Relaxed structures from a DFT study of the reaction N-SiF3* + NH3 → N-SiF2(NH2)* + HF (co-reactant's ligand exchange; following N-H* + SiF4 → N-SiF3* + HF; the grafted Si is bonded to one NH of the surface) on β-Si3N4(0001) with 6.0 NH2 and 6.0 NH per nm²

They can include metastable forms, forms that only their symmetry keeps from distorting, and reference structures, such as a clean host or a free molecule. Many lattices were held, and may come from another functional. Learned potentials proposed many of the starting structures, and made any amorphous part.

A slab (3 F, 44 H, 69 N and 46 Si atoms), relaxed in r2SCAN+rVV10 with the first 60 atoms held:
162
Lattice="13.1581 0 0 -6.5791 11.3953 0 0 0 22.5" pbc="T T F"
H 10.907 0.976 6
H 6.859 1.361 6
H 1.971 1.461 6
H 4.328 4.775 6
H 0.28 5.159 6
H 8.55 5.26 6
H -2.251 8.573 6
H 6.859 8.958 6
H 1.971 9.058 6
H 4.546 1.866 6.36
H -0.657 2.727 6.36
H 9.269 3.005 6.359
H -2.033 5.664 6.36
H 5.922 6.525 6.36
H 2.689 6.803 6.359
H 4.546 9.463 6.36
H -0.657 10.323 6.36
H -3.89 10.602 6.359
N 8.772 0 7.197
Si 10.487 0.212 7.197
Si 7.731 1.379 7.197
Si 1.52 2.207 7.197
N -0.203 2.392 7.197
N 4.609 2.426 7.197
N 8.752 2.779 7.197
N 2.193 3.798 7.197
Si 3.908 4.011 7.197
Si 1.152 5.177 7.197
Si 8.099 6.006 7.197
N -1.97 6.225 7.197
N 6.376 6.191 7.197
N 2.173 6.577 7.197
N -4.386 7.597 7.197
Si -2.672 7.809 7.197
Si 7.731 8.975 7.197
Si 1.52 9.804 7.197
N -0.203 9.989 7.197
N 4.609 10.023 7.197
N -4.406 10.375 7.197
N 4.386 0 8.649
N 10.985 1.02 8.649
N 1.97 1.372 8.649
N 6.783 1.406 8.649
Si 5.059 1.591 8.649
Si -1.152 2.42 8.649
Si 9.251 3.586 8.649
N -2.193 3.799 8.649
N 4.406 4.818 8.649
N 0.203 5.205 8.649
N 8.549 5.171 8.649
Si -1.52 5.389 8.649
Si 5.427 6.218 8.649
Si 2.672 7.384 8.649
N 4.386 7.597 8.649
N -2.173 8.617 8.649
N 1.97 8.969 8.649
N 6.782 9.003 8.649
Si 5.059 9.188 8.649
Si -1.152 10.017 8.649
Si -3.908 11.183 8.649
Si 10.492 0.202 10.102
Si 7.738 1.391 10.104
Si 1.505 2.208 10.101
N -0.22 2.392 10.094
N 4.62 2.414 10.095
N 8.76 2.791 10.094
N 2.193 3.799 10.129
Si 3.914 3.998 10.101
Si 1.158 5.188 10.101
Si 8.087 6.006 10.101
N -1.962 6.212 10.093
N 6.361 6.19 10.093
N 2.183 6.59 10.094
N -4.385 7.596 10.128
Si -2.665 7.797 10.101
Si 7.74 8.986 10.101
Si 1.504 9.804 10.099
N -0.22 9.988 10.093
N 4.616 10.01 10.094
N -4.4 10.39 10.094
N 2.192 11.393 10.134
N 4.383 0.003 11.644
N 10.987 1.004 11.555
N 1.951 1.378 11.555
N 6.798 1.418 11.559
Si 5.078 1.587 11.557
Si -1.164 2.409 11.556
Si 9.245 3.6 11.557
N -2.193 3.799 11.647
N 4.41 4.804 11.554
N 0.216 5.226 11.556
N 8.531 5.174 11.555
Si -1.507 5.386 11.556
Si 5.42 6.206 11.554
Si 2.674 7.398 11.552
N 4.39 7.598 11.649
N -2.169 8.601 11.554
N 1.948 8.968 11.557
N 6.798 9.014 11.554
Si 5.081 9.186 11.552
Si -1.17 10.009 11.551
Si -3.915 11.2 11.556
N -0.155 2.426 12.934
N 4.567 2.454 12.938
N 8.753 2.723 12.937
N 6.424 6.218 12.936
N -2.019 6.253 12.936
N 2.193 6.519 12.946
N -0.163 10.03 12.928
N 4.57 10.06 12.928
N -4.409 10.325 12.938
Si 10.481 0.236 13.025
Si 7.719 1.366 13.031
Si 1.539 2.211 13.018
Si 3.901 4.022 13.015
Si 1.143 5.159 13.018
Si 8.119 6.007 13.019
Si -2.682 7.826 13.019
Si 7.723 8.962 13.02
Si 1.524 9.822 13.001
N 2.196 3.801 13.175
N -4.387 7.598 13.178
N 2.196 11.392 13.197
H 4.155 1.822 13.625
H 9.507 2.68 13.625
H -0.496 3.102 13.62
H -2.439 5.62 13.619
H 2.995 6.385 13.571
H 6.085 6.901 13.616
H -3.652 10.28 13.622
H -0.503 10.707 13.613
H 4.293 9.428 13.672
H 1.834 7.898 14.232
N 10.918 1.147 14.42
N 6.723 1.283 14.429
N 2.105 1.383 14.423
N 4.331 4.943 14.413
N 0.144 5.102 14.422
N 8.682 5.176 14.422
N -2.24 8.731 14.42
N 1.953 8.904 14.412
N 6.723 8.886 14.428
H 11.9 1.358 14.54
H -0.531 5.845 14.543
H 1.794 0.431 14.562
H 6.059 2.024 14.601
H 8.374 4.223 14.564
H 5.312 5.149 14.552
H -1.26 8.937 14.559
H 6.107 9.66 14.632
H 10.507 0.82 15.284
H 7.169 0.956 15.275
H 2.049 1.919 15.279
H 3.891 4.642 15.273
H 0.639 4.914 15.285
H 8.646 5.71 15.28
H -2.678 8.427 15.28
H 7.206 8.587 15.265
Si 2.355 9.378 15.946
F 3.868 9.829 16.116
F 1.533 10.626 16.473
F 2.14 8.205 16.981

A slab (3 F, 44 H, 69 N and 46 Si atoms), relaxed in r2SCAN+rVV10 with the first 60 atoms held:
162
Lattice="13.1581 0 0 -6.5791 11.3953 0 0 0 22.5" pbc="T T F"
H 10.907 0.976 6
H 6.859 1.361 6
H 1.971 1.461 6
H 4.328 4.775 6
H 0.28 5.159 6
H 8.55 5.26 6
H -2.251 8.573 6
H 6.859 8.958 6
H 1.971 9.058 6
H 4.546 1.866 6.36
H -0.657 2.727 6.36
H 9.269 3.005 6.359
H -2.033 5.664 6.36
H 5.922 6.525 6.36
H 2.689 6.803 6.359
H 4.546 9.463 6.36
H -0.657 10.323 6.36
H -3.89 10.602 6.359
N 8.772 0 7.197
Si 10.487 0.212 7.197
Si 7.731 1.379 7.197
Si 1.52 2.207 7.197
N -0.203 2.392 7.197
N 4.609 2.426 7.197
N 8.752 2.779 7.197
N 2.193 3.798 7.197
Si 3.908 4.011 7.197
Si 1.152 5.177 7.197
Si 8.099 6.006 7.197
N -1.97 6.225 7.197
N 6.376 6.191 7.197
N 2.173 6.577 7.197
N -4.386 7.597 7.197
Si -2.672 7.809 7.197
Si 7.731 8.975 7.197
Si 1.52 9.804 7.197
N -0.203 9.989 7.197
N 4.609 10.023 7.197
N -4.406 10.375 7.197
N 4.386 0 8.649
N 10.985 1.02 8.649
N 1.97 1.372 8.649
N 6.783 1.406 8.649
Si 5.059 1.591 8.649
Si -1.152 2.42 8.649
Si 9.251 3.586 8.649
N -2.193 3.799 8.649
N 4.406 4.818 8.649
N 0.203 5.205 8.649
N 8.549 5.171 8.649
Si -1.52 5.389 8.649
Si 5.427 6.218 8.649
Si 2.672 7.384 8.649
N 4.386 7.597 8.649
N -2.173 8.617 8.649
N 1.97 8.969 8.649
N 6.782 9.003 8.649
Si 5.059 9.188 8.649
Si -1.152 10.017 8.649
Si -3.908 11.183 8.649
Si 10.492 0.202 10.102
Si 7.738 1.391 10.104
Si 1.505 2.208 10.101
N -0.22 2.392 10.094
N 4.62 2.414 10.095
N 8.76 2.791 10.094
N 2.192 3.799 10.129
Si 3.914 3.998 10.101
Si 1.158 5.189 10.101
Si 8.087 6.006 10.102
N -1.962 6.212 10.094
N 6.361 6.19 10.093
N 2.183 6.59 10.094
N -4.385 7.597 10.129
Si -2.665 7.797 10.101
Si 7.739 8.987 10.101
Si 1.504 9.804 10.099
N -0.22 9.988 10.093
N 4.616 10.01 10.094
N -4.4 10.39 10.094
N 2.192 11.393 10.136
N 4.383 0.003 11.643
N 10.987 1.003 11.556
N 1.951 1.378 11.555
N 6.798 1.418 11.559
Si 5.079 1.587 11.557
Si -1.164 2.41 11.556
Si 9.246 3.6 11.557
N -2.193 3.799 11.647
N 4.41 4.804 11.553
N 0.216 5.226 11.557
N 8.531 5.174 11.555
Si -1.506 5.387 11.556
Si 5.42 6.206 11.554
Si 2.674 7.398 11.551
N 4.39 7.598 11.648
N -2.169 8.601 11.555
N 1.948 8.967 11.556
N 6.797 9.015 11.555
Si 5.079 9.186 11.553
Si -1.17 10.009 11.551
Si -3.915 11.2 11.555
N -0.154 2.43 12.933
N 4.566 2.454 12.937
N 8.754 2.722 12.937
N 6.424 6.219 12.936
N -2.019 6.253 12.936
N 2.195 6.518 12.946
N -0.163 10.031 12.928
N 4.565 10.058 12.929
N -4.407 10.325 12.937
Si 10.48 0.236 13.027
Si 7.719 1.366 13.032
Si 1.539 2.211 13.018
Si 3.901 4.022 13.015
Si 1.144 5.159 13.018
Si 8.119 6.007 13.019
Si -2.682 7.827 13.02
Si 7.723 8.962 13.02
Si 1.524 9.821 13.001
N 2.196 3.801 13.176
N -4.387 7.598 13.18
N 2.195 11.392 13.202
H 4.154 1.821 13.624
H 9.508 2.679 13.626
H -0.493 3.108 13.617
H -2.44 5.62 13.619
H 2.997 6.383 13.569
H 6.084 6.9 13.616
H -3.65 10.28 13.621
H -0.502 10.711 13.612
H 4.273 9.424 13.666
H 1.844 7.894 14.225
N 10.925 1.149 14.418
N 6.72 1.287 14.428
N 2.103 1.382 14.423
N 4.332 4.943 14.413
N 0.144 5.102 14.422
N 8.682 5.175 14.422
N -2.24 8.732 14.421
N 1.958 8.9 14.408
N 6.721 8.891 14.428
H 11.906 1.369 14.52
H -0.532 5.845 14.541
H 1.793 0.43 14.56
H 6.055 2.026 14.598
H 8.375 4.222 14.563
H 5.312 5.15 14.552
H -1.261 8.943 14.56
H 6.102 9.668 14.618
H 10.538 0.801 15.286
H 7.156 0.953 15.277
H 2.044 1.917 15.279
H 3.89 4.644 15.273
H 0.637 4.914 15.285
H 8.644 5.709 15.28
H -2.678 8.43 15.281
H 7.208 8.61 15.269
Si 2.287 9.379 15.959
F 3.756 9.948 16.165
F 1.357 10.548 16.49
F 2.145 8.174 16.969

A slab (3 F, 44 H, 69 N and 46 Si atoms), relaxed in r2SCAN+rVV10 with the first 60 atoms held:
162
Lattice="13.1581 0 0 -6.5791 11.3953 0 0 0 22.5" pbc="T T F"
H 10.907 0.976 6
H 6.859 1.361 6
H 1.971 1.461 6
H 4.328 4.775 6
H 0.28 5.159 6
H 8.55 5.26 6
H -2.251 8.573 6
H 6.859 8.958 6
H 1.971 9.058 6
H 4.546 1.866 6.36
H -0.657 2.727 6.36
H 9.269 3.005 6.359
H -2.033 5.664 6.36
H 5.922 6.525 6.36
H 2.689 6.803 6.359
H 4.546 9.463 6.36
H -0.657 10.323 6.36
H -3.89 10.602 6.359
N 8.772 0 7.197
Si 10.487 0.212 7.197
Si 7.731 1.379 7.197
Si 1.52 2.207 7.197
N -0.203 2.392 7.197
N 4.609 2.426 7.197
N 8.752 2.779 7.197
N 2.193 3.798 7.197
Si 3.908 4.011 7.197
Si 1.152 5.177 7.197
Si 8.099 6.006 7.197
N -1.97 6.225 7.197
N 6.376 6.191 7.197
N 2.173 6.577 7.197
N -4.386 7.597 7.197
Si -2.672 7.809 7.197
Si 7.731 8.975 7.197
Si 1.52 9.804 7.197
N -0.203 9.989 7.197
N 4.609 10.023 7.197
N -4.406 10.375 7.197
N 4.386 0 8.649
N 10.985 1.02 8.649
N 1.97 1.372 8.649
N 6.783 1.406 8.649
Si 5.059 1.591 8.649
Si -1.152 2.42 8.649
Si 9.251 3.586 8.649
N -2.193 3.799 8.649
N 4.406 4.818 8.649
N 0.203 5.205 8.649
N 8.549 5.171 8.649
Si -1.52 5.389 8.649
Si 5.427 6.218 8.649
Si 2.672 7.384 8.649
N 4.386 7.597 8.649
N -2.173 8.617 8.649
N 1.97 8.969 8.649
N 6.782 9.003 8.649
Si 5.059 9.188 8.649
Si -1.152 10.017 8.649
Si -3.908 11.183 8.649
Si 10.492 0.201 10.102
Si 7.738 1.39 10.102
Si 1.505 2.208 10.102
N -0.22 2.392 10.095
N 4.617 2.414 10.094
N 8.761 2.791 10.094
N 2.192 3.799 10.129
Si 3.913 3.998 10.1
Si 1.158 5.189 10.102
Si 8.087 6.007 10.101
N -1.961 6.212 10.094
N 6.361 6.19 10.093
N 2.183 6.59 10.094
N -4.385 7.597 10.128
Si -2.665 7.797 10.102
Si 7.74 8.987 10.101
Si 1.504 9.804 10.1
N -0.22 9.988 10.094
N 4.616 10.01 10.094
N -4.4 10.391 10.094
N 2.192 11.393 10.13
N 4.382 0.003 11.643
N 10.99 1.002 11.556
N 1.95 1.378 11.556
N 6.794 1.422 11.555
Si 5.076 1.588 11.555
Si -1.163 2.408 11.558
Si 9.247 3.603 11.556
N -2.192 3.799 11.647
N 4.41 4.802 11.554
N 0.217 5.227 11.558
N 8.533 5.176 11.554
Si -1.505 5.387 11.557
Si 5.421 6.205 11.555
Si 2.675 7.398 11.551
N 4.39 7.597 11.648
N -2.169 8.601 11.555
N 1.946 8.967 11.559
N 6.797 9.016 11.555
Si 5.08 9.185 11.553
Si -1.17 10.009 11.552
Si -3.915 11.201 11.556
N -0.158 2.42 12.939
N 4.567 2.451 12.939
N 8.751 2.729 12.936
N 6.424 6.218 12.936
N -2.017 6.253 12.937
N 2.198 6.521 12.95
N -0.165 10.031 12.931
N 4.563 10.054 12.931
N -4.406 10.324 12.938
Si 10.475 0.232 13.022
Si 7.719 1.37 13.022
Si 1.537 2.21 13.02
Si 3.901 4.019 13.016
Si 1.144 5.16 13.021
Si 8.12 6.007 13.019
Si -2.681 7.826 13.021
Si 7.725 8.961 13.019
Si 1.524 9.83 13
N 8.77 0.005 13.166
N 2.195 3.801 13.176
N -4.386 7.598 13.178
H 4.15 1.818 13.623
H 9.505 2.686 13.624
H -0.503 3.09 13.628
H -2.434 5.62 13.622
H 3.006 6.375 13.565
H 6.086 6.901 13.616
H 4.233 9.416 13.65
H -3.647 10.277 13.62
H -0.506 10.71 13.614
H 1.895 7.911 14.179
N 10.899 1.121 14.433
N 6.732 1.282 14.431
N 2.106 1.382 14.423
N 4.331 4.941 14.412
N 0.146 5.104 14.425
N 8.682 5.177 14.423
N -2.241 8.728 14.425
N 1.983 8.916 14.405
N 6.721 8.888 14.424
H 5.309 5.157 14.549
H 1.801 0.428 14.559
H 11.873 1.33 14.6
H 6.063 2.022 14.594
H 8.369 4.226 14.566
H -0.526 5.85 14.553
H -1.26 8.925 14.572
H 6.095 9.663 14.599
H 10.417 0.842 15.278
H 7.224 1.021 15.276
H 2.053 1.914 15.281
H 3.891 4.644 15.273
H 0.636 4.898 15.286
H 8.641 5.714 15.28
H -2.68 8.418 15.282
H 7.203 8.617 15.271
Si 2.072 9.292 16.018
F 2.139 10.855 16.271
F 3.348 8.68 16.723
F 0.847 8.766 16.871

A slab (3 F, 44 H, 69 N and 46 Si atoms), relaxed in r2SCAN+rVV10 with the first 60 atoms held:
162
Lattice="13.1581 0 0 -6.5791 11.3953 0 0 0 22.5" pbc="T T F"
H 10.907 0.976 6
H 6.859 1.361 6
H 1.971 1.461 6
H 4.328 4.775 6
H 0.28 5.159 6
H 8.55 5.26 6
H -2.251 8.573 6
H 6.859 8.958 6
H 1.971 9.058 6
H 4.546 1.866 6.36
H -0.657 2.727 6.36
H 9.268 3.005 6.359
H -2.033 5.664 6.36
H 5.922 6.525 6.36
H 2.69 6.803 6.359
H 4.546 9.463 6.36
H -0.657 10.323 6.36
H -3.89 10.602 6.359
N 8.772 0 7.197
Si 10.487 0.212 7.197
Si 7.731 1.378 7.197
Si 1.52 2.207 7.197
N -0.203 2.392 7.197
N 4.609 2.426 7.197
N 8.752 2.779 7.197
N 2.193 3.798 7.197
Si 3.908 4.011 7.197
Si 1.152 5.177 7.197
Si 8.099 6.006 7.197
N -1.97 6.225 7.197
N 6.376 6.19 7.197
N 2.173 6.577 7.197
N -4.386 7.597 7.197
Si -2.672 7.809 7.197
Si 7.731 8.975 7.197
Si 1.52 9.804 7.197
N -0.203 9.989 7.197
N 4.609 10.023 7.197
N -4.406 10.375 7.197
N 4.386 0 8.649
N 10.985 1.02 8.649
N 1.97 1.372 8.649
N 6.782 1.406 8.649
Si 5.059 1.591 8.649
Si -1.152 2.42 8.649
Si 9.251 3.586 8.649
N -2.193 3.798 8.649
N 4.406 4.818 8.649
N 0.203 5.205 8.649
N 8.549 5.171 8.649
Si -1.52 5.39 8.649
Si 5.427 6.218 8.649
Si 2.672 7.384 8.649
N 4.386 7.597 8.649
N -2.173 8.617 8.649
N 1.97 8.969 8.649
N 6.782 9.003 8.649
Si 5.059 9.188 8.649
Si -1.152 10.017 8.649
Si -3.908 11.183 8.649
Si 10.492 0.202 10.103
Si 7.737 1.391 10.104
Si 1.505 2.208 10.102
N -0.22 2.392 10.094
N 4.619 2.414 10.095
N 8.76 2.792 10.094
N 2.192 3.799 10.13
Si 3.914 3.998 10.101
Si 1.158 5.189 10.102
Si 8.087 6.006 10.102
N -1.962 6.212 10.094
N 6.361 6.19 10.093
N 2.183 6.59 10.095
N -4.386 7.597 10.128
Si -2.665 7.797 10.102
Si 7.739 8.987 10.101
Si 1.504 9.804 10.099
N -0.22 9.989 10.093
N 4.616 10.011 10.095
N -4.4 10.39 10.094
N 2.192 11.393 10.134
N 4.382 0.003 11.644
N 10.987 1.004 11.556
N 1.951 1.378 11.555
N 6.798 1.418 11.559
Si 5.078 1.588 11.557
Si -1.164 2.41 11.556
Si 9.245 3.6 11.557
N -2.194 3.799 11.647
N 4.41 4.804 11.554
N 0.216 5.227 11.557
N 8.531 5.174 11.555
Si -1.507 5.387 11.557
Si 5.42 6.206 11.555
Si 2.674 7.398 11.552
N 4.39 7.598 11.649
N -2.17 8.601 11.555
N 1.948 8.968 11.557
N 6.797 9.015 11.555
Si 5.08 9.186 11.553
Si -1.17 10.009 11.551
Si -3.915 11.201 11.556
N -0.154 2.428 12.934
N 4.567 2.454 12.938
N 8.753 2.722 12.938
N 6.423 6.218 12.937
N -2.02 6.253 12.936
N 2.194 6.519 12.947
N -0.163 10.031 12.928
N 4.567 10.06 12.929
N -4.409 10.325 12.938
Si 10.48 0.237 13.026
Si 7.718 1.366 13.032
Si 1.539 2.211 13.019
Si 3.901 4.022 13.016
Si 1.143 5.159 13.019
Si 8.118 6.007 13.019
Si -2.683 7.827 13.02
Si 7.722 8.962 13.021
Si 1.524 9.822 13.001
N 2.196 3.802 13.176
N -4.388 7.598 13.179
N 2.195 11.392 13.2
H 4.155 1.821 13.625
H 9.507 2.679 13.625
H -0.495 3.104 13.619
H -2.44 5.62 13.619
H 2.996 6.384 13.571
H 6.085 6.901 13.616
H -3.652 10.281 13.622
H -0.502 10.71 13.612
H 4.279 9.426 13.668
H 1.843 7.895 14.227
N 10.921 1.15 14.418
N 6.721 1.285 14.428
N 2.104 1.383 14.423
N 4.331 4.944 14.414
N 0.143 5.103 14.423
N 8.681 5.176 14.422
N -2.241 8.732 14.421
N 1.956 8.901 14.409
N 6.722 8.888 14.429
H 11.903 1.364 14.53
H -0.533 5.845 14.542
H 1.792 0.431 14.563
H 6.056 2.025 14.6
H 8.375 4.223 14.565
H 5.311 5.151 14.552
H -1.261 8.942 14.559
H 6.101 9.661 14.626
H 10.525 0.809 15.285
H 7.163 0.955 15.276
H 2.048 1.919 15.279
H 3.891 4.643 15.273
H 0.638 4.916 15.286
H 8.646 5.71 15.28
H -2.678 8.429 15.281
H 7.207 8.598 15.268
Si 2.333 9.384 15.948
F 3.828 9.89 16.124
F 1.463 10.599 16.476
F 2.158 8.201 16.978

A slab (3 F, 44 H, 69 N and 46 Si atoms), relaxed in r2SCAN+rVV10 with the first 60 atoms held:
162
Lattice="13.1581 0 0 -6.5791 11.3953 0 0 0 25" pbc="T T F"
H 10.907 0.976 6
H 6.859 1.361 6
H 1.971 1.461 6
H 4.328 4.775 6
H 0.28 5.159 6
H 8.55 5.26 6
H -2.251 8.573 6
H 6.859 8.958 6
H 1.971 9.058 6
H 4.546 1.866 6.36
H -0.657 2.727 6.36
H 9.268 3.005 6.359
H -2.033 5.664 6.36
H 5.922 6.525 6.36
H 2.69 6.803 6.359
H 4.546 9.463 6.36
H -0.657 10.323 6.36
H -3.89 10.602 6.359
N 8.772 0 7.197
Si 10.487 0.212 7.197
Si 7.731 1.378 7.197
Si 1.52 2.207 7.197
N -0.203 2.392 7.197
N 4.609 2.426 7.197
N 8.752 2.779 7.197
N 2.193 3.798 7.197
Si 3.908 4.011 7.197
Si 1.152 5.177 7.197
Si 8.099 6.006 7.197
N -1.97 6.225 7.197
N 6.376 6.19 7.197
N 2.173 6.577 7.197
N -4.386 7.597 7.197
Si -2.672 7.809 7.197
Si 7.731 8.975 7.197
Si 1.52 9.804 7.197
N -0.203 9.989 7.197
N 4.609 10.023 7.197
N -4.406 10.375 7.197
N 4.386 0 8.649
N 10.985 1.02 8.649
N 1.97 1.372 8.649
N 6.782 1.406 8.649
Si 5.059 1.591 8.649
Si -1.152 2.42 8.649
Si 9.251 3.586 8.649
N -2.193 3.798 8.649
N 4.406 4.818 8.649
N 0.203 5.205 8.649
N 8.549 5.171 8.649
Si -1.52 5.39 8.649
Si 5.427 6.218 8.649
Si 2.672 7.384 8.649
N 4.386 7.597 8.649
N -2.173 8.617 8.649
N 1.97 8.969 8.649
N 6.782 9.003 8.649
Si 5.059 9.188 8.649
Si -1.152 10.017 8.649
Si -3.908 11.183 8.649
Si 10.492 0.201 10.103
Si 7.737 1.391 10.104
Si 1.505 2.208 10.102
N -0.22 2.392 10.094
N 4.62 2.414 10.095
N 8.76 2.791 10.094
N 2.192 3.799 10.132
Si 3.914 3.998 10.101
Si 1.158 5.189 10.102
Si 8.086 6.006 10.102
N -1.962 6.212 10.094
N 6.361 6.19 10.093
N 2.183 6.59 10.094
N -4.385 7.596 10.131
Si -2.665 7.797 10.102
Si 7.74 8.987 10.102
Si 1.504 9.804 10.099
N -0.22 9.988 10.093
N 4.617 10.01 10.095
N -4.4 10.39 10.094
N 2.192 11.393 10.136
N 4.382 0.003 11.642
N 10.987 1.004 11.556
N 1.95 1.378 11.556
N 6.798 1.418 11.56
Si 5.079 1.587 11.557
Si -1.164 2.409 11.556
Si 9.245 3.6 11.557
N -2.194 3.799 11.645
N 4.41 4.803 11.554
N 0.216 5.226 11.557
N 8.531 5.174 11.556
Si -1.507 5.387 11.556
Si 5.42 6.205 11.554
Si 2.674 7.398 11.551
N 4.39 7.598 11.648
N -2.169 8.601 11.556
N 1.947 8.967 11.556
N 6.798 9.015 11.555
Si 5.08 9.185 11.552
Si -1.17 10.009 11.551
Si -3.915 11.201 11.556
N -0.155 2.429 12.933
N 4.565 2.453 12.937
N 8.754 2.722 12.937
N 6.424 6.219 12.936
N -2.02 6.253 12.936
N 2.195 6.517 12.945
N -0.163 10.032 12.928
N 4.567 10.059 12.928
N -4.407 10.325 12.938
Si 10.481 0.236 13.026
Si 7.719 1.366 13.032
Si 1.538 2.211 13.019
Si 3.901 4.022 13.016
Si 1.143 5.159 13.019
Si 8.119 6.007 13.021
Si -2.683 7.827 13.021
Si 7.723 8.963 13.022
Si 1.524 9.822 13.001
N 2.196 3.801 13.178
N -4.388 7.599 13.183
N 2.195 11.392 13.202
H 4.153 1.82 13.624
H 9.508 2.68 13.625
H -0.496 3.105 13.618
H -2.439 5.619 13.619
H 2.997 6.385 13.57
H 6.084 6.9 13.616
H -3.649 10.279 13.621
H -0.501 10.712 13.612
H 4.287 9.426 13.67
H 1.839 7.895 14.229
N 10.924 1.146 14.42
N 6.721 1.288 14.429
N 2.1 1.381 14.423
N 4.333 4.942 14.414
N 0.144 5.104 14.423
N 8.68 5.175 14.424
N -2.24 8.731 14.422
N 1.955 8.901 14.409
N 6.721 8.89 14.429
H 11.906 1.36 14.53
H -0.531 5.847 14.544
H 1.793 0.427 14.556
H 6.055 2.028 14.595
H 8.373 4.222 14.565
H 5.313 5.149 14.552
H -1.261 8.943 14.56
H 6.105 9.667 14.627
H 10.526 0.808 15.286
H 7.162 0.963 15.278
H 2.039 1.913 15.282
H 3.894 4.639 15.274
H 0.639 4.914 15.285
H 8.641 5.709 15.282
H -2.677 8.426 15.281
H 7.206 8.598 15.268
Si 2.327 9.383 15.948
F 3.823 9.884 16.129
F 1.461 10.602 16.472
F 2.144 8.199 16.976

A slab (3 F, 47 H, 70 N and 46 Si atoms), relaxed in r2SCAN+rVV10 with the first 60 atoms held:
166
Lattice="13.1581 0 0 -6.5791 11.3953 0 0 0 25" pbc="T T F"
H 10.907 0.976 6
H 6.859 1.361 6
H 1.971 1.461 6
H 4.328 4.775 6
H 0.28 5.159 6
H 8.55 5.26 6
H -2.251 8.573 6
H 6.859 8.958 6
H 1.971 9.058 6
H 4.546 1.866 6.36
H -0.657 2.727 6.36
H 9.268 3.005 6.359
H -2.033 5.664 6.36
H 5.922 6.525 6.36
H 2.69 6.803 6.359
H 4.546 9.463 6.36
H -0.657 10.323 6.36
H -3.89 10.602 6.359
N 8.772 0 7.197
Si 10.487 0.212 7.197
Si 7.731 1.378 7.197
Si 1.52 2.207 7.197
N -0.203 2.392 7.197
N 4.609 2.426 7.197
N 8.752 2.779 7.197
N 2.193 3.798 7.197
Si 3.908 4.011 7.197
Si 1.152 5.177 7.197
Si 8.099 6.006 7.197
N -1.97 6.225 7.197
N 6.376 6.19 7.197
N 2.173 6.577 7.197
N -4.386 7.597 7.197
Si -2.672 7.809 7.197
Si 7.731 8.975 7.197
Si 1.52 9.804 7.197
N -0.203 9.989 7.197
N 4.609 10.023 7.197
N -4.406 10.375 7.197
N 4.386 0 8.649
N 10.985 1.02 8.649
N 1.97 1.372 8.649
N 6.782 1.406 8.649
Si 5.059 1.591 8.649
Si -1.152 2.42 8.649
Si 9.251 3.586 8.649
N -2.193 3.798 8.649
N 4.406 4.818 8.649
N 0.203 5.205 8.649
N 8.549 5.171 8.649
Si -1.52 5.39 8.649
Si 5.427 6.218 8.649
Si 2.672 7.384 8.649
N 4.386 7.597 8.649
N -2.173 8.617 8.649
N 1.97 8.969 8.649
N 6.782 9.003 8.649
Si 5.059 9.188 8.649
Si -1.152 10.017 8.649
Si -3.908 11.183 8.649
Si 10.491 0.201 10.101
Si 7.737 1.385 10.102
Si 1.503 2.208 10.103
N -0.223 2.391 10.099
N 4.616 2.413 10.093
N 8.762 2.789 10.095
N 2.191 3.798 10.131
Si 3.913 3.997 10.102
Si 1.16 5.189 10.102
Si 8.087 6.011 10.1
N -1.962 6.211 10.095
N 6.361 6.189 10.094
N 2.181 6.591 10.093
N -4.385 7.6 10.129
Si -2.663 7.798 10.103
Si 7.741 8.989 10.099
Si 1.504 9.8 10.108
N -0.22 9.988 10.094
N 4.62 10.011 10.094
N -4.401 10.392 10.094
N 2.194 11.391 10.125
Si 9.246 3.606 11.548
Si 5.08 9.177 11.545
N 4.381 0.006 11.636
N 10.992 0.997 11.564
N 1.94 1.375 11.559
N 6.796 1.417 11.55
Si 5.08 1.59 11.554
Si -1.165 2.405 11.563
N 4.412 4.796 11.555
N 0.218 5.221 11.557
N 8.54 5.185 11.554
Si -1.502 5.386 11.555
Si 5.414 6.2 11.553
Si 2.668 7.401 11.552
N 4.388 7.595 11.64
N -2.168 8.6 11.557
N 1.937 8.967 11.571
N 6.799 9.015 11.555
Si -1.169 10.012 11.553
Si -3.913 11.203 11.554
N -2.193 3.798 11.652
N 4.574 2.454 12.936
N 8.726 2.736 12.922
N 6.425 6.223 12.932
N -2.016 6.251 12.936
N 2.208 6.505 12.935
N -0.177 10.034 12.936
N 4.562 10.037 12.928
N -4.395 10.319 12.935
Si 10.453 0.203 13.011
Si 7.71 1.364 13.027
Si 1.536 2.207 13.027
N -0.167 2.422 12.957
Si 3.901 4.018 13.024
Si 1.15 5.161 13.018
Si 8.117 6.011 13.016
Si -2.671 7.827 13.025
Si 7.735 8.958 13.011
Si 1.51 9.815 13.039
N 8.759 0.003 13.136
N 2.193 3.795 13.179
N -4.379 7.595 13.189
H 4.183 1.82 13.634
H -0.475 3.144 13.613
H -2.393 5.615 13.637
H 3.002 6.39 13.574
H 6.07 6.875 13.631
H 4.164 9.386 13.603
H -3.631 10.268 13.611
H -0.528 10.699 13.626
H 9.304 2.954 13.724
H 1.987 7.931 14.224
N 6.764 1.3 14.448
N 2.107 1.375 14.424
N 4.331 4.933 14.414
N 0.147 5.106 14.426
N 8.636 5.167 14.443
N -2.231 8.723 14.432
N 1.984 8.931 14.431
N 6.73 8.94 14.433
N 10.994 0.861 14.536
H 11.913 1.296 14.47
H 6.137 9.76 14.494
H 1.823 0.415 14.563
H 5.295 5.168 14.591
H -0.484 5.887 14.553
H -1.251 8.928 14.576
H 6.083 2.008 14.669
H 8.131 4.318 14.667
H 10.356 1.505 14.99
H 7.167 0.833 15.251
H 2.086 1.905 15.285
H 3.801 4.806 15.263
H 0.675 4.946 15.276
H 8.668 5.766 15.26
H -2.666 8.411 15.29
H 7.285 8.835 15.276
H 4.248 10.814 15.741
Si 2.341 9.25 16.064
F 1.856 10.856 16.074
F 3.113 7.781 16.308
H 4.788 9.306 16.321
N 4.061 10.014 16.402
F 1.336 8.937 17.287
H 4.093 10.403 17.342
